Simulation summary

Crystal  Symmetry  Case  Functional  Remark  Total magnetization of the cell [Bohr magnetons]  Largest on-site spin moment [Bohr magnetons]
AlN  Fm-3m  C substituting for N, 1 in 16  PW91  doubtful  0.343  0.113
PbS2Zn  P63mc, hexagonal  neutral Pb-on-S antisite (4-fold site), calculated in a cell of 32 atoms  DFT-LDA  -  0.000  0.000
Mo2Se3Te  P-3m1  Br substituting for Te, 1 in 6  DFT-LDA  doubtful  0.238  0.060
CdMgO6Sn2  R3, rhombohedral  In substitutional on Sn (site 1 of 2), substituted fraction x = 1/8  r2SCAN meta-GGA  -  1  0.096
Na3As-type Na3Sb  -  neutral Cu interstitial, calculated in a cell of 24 atoms  DFT-LDA  doubtful  0.000  0.000
β-N4Si3  P63/m, hexagonal  Sb substitutional on Si, substituted fraction x = 1/12  DFT (PBEsol)  doubtful  0.332  0.069
scheelite-type AsO4Y  -  Ca substitutional on Y, substituted fraction x = 1/4  r2SCAN meta-GGA  -  1  0.082
Bi4O12Si3  I-43d, cubic  neutral Si-on-Bi antisite, calculated in a cell of 38 atoms  r2SCAN meta-GGA  -  1  0.340
Cr2MgO4  I41/amd, tetragonal  neutral Cr-on-Mg antisite, calculated in a cell of 28 atoms  DFT (PBEsol)  -  4  2.676
MoS2Se2W  P-6m2, hexagonal  Sc substitutional on Mo, substituted fraction x = 1/4  PBE+D3(BJ)  doubtful: the moment doesn't fit the electron count, so bands are partly filled on this k-mesh  0.737  0.134
CdF6Sn  R-3, rhombohedral  In substitutional on Cd, substituted fraction x = 1/4  revTPSS  doubtful  0.000  0.000
calcite CCaO3  -  Cu substitutional on Ca, with 16.7% copper  PBE+U  -  1  0.728